rubidium nickel chloride (Rb3Ni2Cl9) (space group P2/c, no. 13) by r²SCAN => net magnetization 0.14 μ_B/atom
hexagonal tungsten carbide (space group P-6m2, no. 187) by r²SCAN => net magnetization 0.00 μ_B/atom
cobalt manganese oxide (CoMn2O5) (space group P21, no. 4) by r2SCAN+U => net magnetization 0.75 μ_B/atom
KLiS (space group P4/nmm) by r2SCAN+rVV10 => net magnetization 0.00 μ_B/atom
LuGaO (space group Cmcm) by r²SCAN => net magnetization 0.00 μ_B/atom
Ag3PtSbTe4 (space group P21, no. 4) by r2SCAN+rVV10 => net magnetization 0.00 μ_B/atom
cobalt nickel boride (Co2Ni4B) (space group P21/c, no. 14) by r²SCAN (remark: the magnetic order is undecided) => net magnetization 0.67 μ_B/atom
manganese ruthenium silicide (MnRu3Si4) (space group P21, no. 4) by r²SCAN (remark: the magnetic order is undecided) => net magnetization 0.37 μ_B/atom